At the MACE-MPA-0 (machine-learned potential) level, Nb2NiCo3 (space group R-3m, rhombohedral) shows a V/N of 13 Å3/atom.
According to hybrid DFT (HSE06), palmierite-type Ba3Nb2O8 (space group R-3m) has a conduction-band effective mass of 0.43 m_e.
According to BEEF-vdW, TiPt7 (space group I4/mmm, tetragonal) ((001)-plane biaxial strain: +0.5%) has a mean density of states in a window of roughly ±0.2 eV centred on E_F of 0.963 states/eV per atom, an E(ε) − E(0) of 0.586 meV per atom and an avg. in-plane stress (+ = tension) of 1.283 GPa.
According to PET-OMAD-S (machine-learned potential), Hf5Bi4 (space group I4/m, tetragonal) has a V/N of 25 Å3/atom.